* NbCuSi [#129]: DFT-r2SCAN electron transport relaxation time τtr at room temperature (Drude model, r2SCAN, incl. any SOC correction) 42.1 fs, r2SCAN Ziman electron-phonon resistivity at 77 K, SOC-corrected where applicable 2.22 μΩ-cm, unscreened free-carrier plasma energy (r2SCAN meta-GGA, any SOC correction included) 2.43 eV, relative increase in electron-phonon resistivity with temperature at room temperature in r²SCAN (spin-orbit correction included, if any) 0.391 % per K, maximum-to-minimum directional resistivity ratio 1.15, lowest principal resistivity ρ_min at room temperature (phonon scattering only) 17.98 μΩ-cm